Computed values

We ran AM05 on MnV4PtC2 (Immm) and found that its DOS within ~0.4 eV of EF is 0.649 states/eV per atom.

We ran HSE06 hybrid DFT on S on the O site (6-fold site) in CsNaTiO3 (Cmcm) (1 out of 18) and found that its lattice parameter a is 5.983 Å, its unit-cell parameter b is 13.09 Å, its c is 5.562 Å, its average nearest-neighbor distance at the doped site is 2.281 Å and its relative change in volume per atom is 13.77 %.

We ran rVV10 on Pt substituting for Ta (site 1 of 2) in 4Hb-TaS2 (P63/mmc) (1 in 12) and found that its DOS within ~0.4 eV of EF is 0.522 states/eV per atom.

When LaSc3I4Br4 (Cm) is calculated with vdW-DF-C09, the cell volume per atom is 30.4 Å^3/atom.

When Zn on the Ni site in Ti4NiCu (P4/mmm) (1 out of 4) is calculated with HSE06 hybrid DFT (remark: doubtful: it includes the strain energy of another functional's geometry), the substitutional energy is 0.41 eV.

When a sheet of Tl2HfSe3 (P2_1/m) (2-layer stack) is calculated with rVV10, the EA is 3.28 eV.

We ran rev-vdW-DF2 on a sheet of InVCGe (R3m) (1 layer) and found that its DOS within ~0.2 eV of EF is 0.481 states/eV per atom.

When a (010) slab of Sc2CuGa2 (C2/m) (8.2 Å thick) is calculated with HISS, the DOS within ~0.2 eV of EF is 0.433 states/eV per atom.

We ran HSE06 hybrid DFT on a (110) slab of InAl5 (P4/mmm) (6.3 Å thick) (remark: doubtful) and found that its workfunction is 4.46 eV.

When a neutral Ir-on-La antisite defect in LaIrAl6 (P4/mmm) (32-atom simulation cell, with respect to the elemental phases) is calculated with r2SCAN+SOC, the formation energy E_f is 4.71 eV.

We ran AM05 on Ca on the Y site in M'-type YTaO4 (1 out of 4) (remark: doubtful: the moment doesn't fit the electron count, so bands are partly filled on this k-mesh) and found that its net μ_spin per cell is 0.720 μ_B and its highest spin magnetic moment among all atomic sites is 0.050 μ_B.

We ran r2SCAN meta-GGA on Co2Pt2Ni3 (R-3m) and found that its lattice parameter a is 2.618 Å and its c is 43.66 Å.